Computed values

1. cubic diamond (C), mercury at a substitutional site, charge 0, spin 1, about C2v symmetry, nucleus: C with 4 C at 1.51 to 1.55 Å, 4.61 Å from the atom with the most spin, mean of 4 alike: HSE06 A_iso(¹³C) 8.74 MHz, axial component b of the carbon-13 hyperfine tensor (A∥ = a + 2b) 1.21 MHz, spin-up minus spin-down electron count in the atom's Voronoi cell 0.018 electrons, s-orbital spin population in the atom's PAW sphere 0.003 electrons, p contribution to the site's PAW-sphere spin magnetisation 0.011 electrons
2. Ru [P63/mmc], Cl-F pair (Cl off-centre on a vacant Ru site and F off-centre on a vacant Ru site), 96-site supercell, 2.42 Å apart, on lattice sites 2.65 Å apart, sharing no host neighbours, Cl beside 4 Ru, F beside 2 Ru: PBEsol on rescaled r2SCAN geometries (remark: the same calculation in r2SCAN missed its lab check on indium's pairs in Cu and Ag; may include binding to the vacancies beside the guests) Eb (positive if bound) 1.389 eV
3. Pt(CH3)2(CO)2 + GeH4 → PtH(GeH3)(CH3)2(CO)2 (gas phase, oxidative addition): transition-state theory with Eckart tunneling on PBE0-D3(BJ)//ωB97X-D3(BJ) (remark: the same calculation in ωB97M-V missed its lab check on rates; may be far slower at low pressure) base-10 logarithm of the limiting high-pressure rate constant k∞ in cm³ molecule⁻¹ s⁻¹ at 100 °C -25.2, base-10 logarithm of the limiting high-pressure rate constant k∞ in cm³ molecule⁻¹ s⁻¹ at 200 °C -22.8, base-10 logarithm of the limiting high-pressure rate constant k∞ in cm³ molecule⁻¹ s⁻¹ at 300 °C -21.2, base-10 logarithm of the limiting high-pressure rate constant k∞ in cm³ molecule⁻¹ s⁻¹ at 400 °C -20.0
4. W monomer on Mo(110) with a quarter of the first-layer atoms replaced by Ta: r2SCAN+rVV10 (remark: not checked against measurements; the added element's arrangement is assumed) lowest hopping diffusion barrier 1.319 eV
5. MoN [Pnma], K migration by the vacancy mechanism, on Mo's site, paired with a vacancy of Mo, axes b < c < a, rich limits set by the pure elements or spontaneous vacancies, ignoring other compounds: r²SCAN (remark: this method missed its lab check; the perfect host can distort, which makes this less sure; a structure wasn't relaxed in its final electronic state; diffusion in real samples may be far faster) activation energy of diffusion with equilibrium vacancies, Mo-rich 2.97 eV, activation energy of diffusion with equilibrium vacancies, N-rich 1.95 eV
6. Si1 Ti1 [Pnma, no. 62], P bound to the Ti vacancy, P adjacent to 2 Si and 6 Ti, one Si_Ti antisite formed by Si vacating its own site: r²SCAN (remark: rough, from a coarse k-mesh) relaxation volume 0.7 Å^3
7. bixbyite In2O3(111) ALD starting surface with 3.4 bridging hydroxyls (OH) per nm², reaction OH* + H2O2 → OOH* + H2O (surface group's replacement), surface cell area 1.78 nm²: r2SCAN+rVV10 new In-O bond length in the product 2.40 Å
8. Si2 Ti1 [Fddd, no. 70], unsupported (111) film with a thickness of 1.24 nm, made, cell setting a shortest and c longest, 20 layers thick, Si termination top and bottom with the cut 0.28 Å above the next Si layer, ordered adsorbed H at 4.4 nm⁻² on the top side only, 300 K, current flowing along [1-10], decomposed by projecting onto atomic spheres: r²SCAN relative contribution of atomic layer 12 from the top (silicon) to the ballistic conductance 1.3 %, relative contribution of atomic layer 13 from the top (silicon) to the ballistic conductance 1.6 %, relative contribution of atomic layer 14 from the top (silicon) to the ballistic conductance 1.2 %, relative contribution of atomic layer 15 from the top (silicon) to the ballistic conductance 1.4 %, relative contribution of atomic layer 16 from the top (titanium) to the ballistic conductance 15.2 %, relative contribution of atomic layer 17 from the top (titanium) to the ballistic conductance 14.7 %
9. vitreous Y2O3, reaction Y-O + NH3 → Y-NH2 + H-O of one molecule with one Y-O bond, one representative bond of length 2.44 Å between the attacked Y (bound to 6 O) and the departing O (bound to 4 Y, at 100°, 106° and 142° to the bond): r2SCAN on r2SCAN+rVV10 geometries (remark: not checked against measurements; a learned potential made the glass; other bonds change too; the search is unsure in glasses with a metal; counted from a lower form of the glass) pre-reaction complex (PRC) formation energy from the free gas molecule and the empty glass host 0.28 eV
10. layered hexagonal (held flat) AlN with Ca on 16.7% of the cation sites and Zr on 16.7% of the cation sites, clamped to the wurtzite phase's (0001) plane at -2% biaxial strain, one quasi-random Al32Ca8Zr8N48 cell: PBEsol (remark: not checked against measurements) unit-cell parameter a 3.244 Å, c lattice parameter 4.767 Å
11. monoclinic ZrO2 [P21/c], Hf on Zr's site next to Nb on Zr's site, charge -1, spin 1, about C1 symmetry, nucleus: Zr with 7 O at 2.07 to 2.26 Å, 3.43 Å from the atom with the most spin: PBEsol on HSE06 geometries spin-up minus spin-down electron count in the atom's Voronoi cell 0.021 electrons
12. surface reaction SiH2CH2CHCH2(a) → CH2CHCH2(a) + SiH2(a) on NiSi(010) terminated by both Ni and Si atoms (cell with b < a < c): RPBE//rev-vdW-DF2 (remark: not checked against measurements) reaction energy for separately adsorbed reactants and products -0.02 eV
13. Si2 Ta1 [P6222, no. 180], Ir dissolved, chemical potentials bounded by the elemental phases or spontaneous vacancy formation, competing compounds not considered: PBEsol on r2SCAN geometries (remark: not checked against measurements) equilibrium activation energy for diffusion by the interstitial mechanism, relative to its most stable site (Ta-rich limit) 4.45 eV, equilibrium activation energy for diffusion by the interstitial mechanism, relative to its most stable site (Si-rich limit) 5.15 eV
14. 2H-AlN, yttrium-for-aluminum substitution adjacent to an oxygen-for-nitrogen substitution, charge 0, spin 1/2, about C1 symmetry, nucleus: Al with 3 N at 1.90 to 1.92 Å and 1 O at 2.01 Å, with the most spin: DD-PBE0 on HSE06 geometries (remark: this charge is never the stable one; the isotropic part lacks core polarization) isotropic hyperfine parameter a for ²⁷Al 226 MHz, b(²⁷Al) = (A∥ − A_iso)/2 20.3 MHz
15. the reaction CH3CH(CH3)NCHCHNC(CH3)CH3* → CH3CH(CH3)NCHCNC(CH3)CH3* + H* on Ni(111): r2SCAN+rVV10//rev-vdW-DF2 (remark: the same calculation in rev-vdW-DF2 missed its lab check) activation energy (Ea) relative to the adsorbed reactant state 0.44 eV
16. complex of one nitrogen vacancy and 2 hydrogen atoms near the interface of Al2SiO5 on GaN(0001), 1.5 Å from the Al2SiO5/Ga-face GaN(0001) interface (interface 1), on the GaN side: HISS (remark: one site in one model; the defect moves or rebonds away from this site; its depth differs with its charge; not checked against measurements) binding energy of 2 H relative to free atoms (positive = bound), in charge state +1 before and after 4.51 eV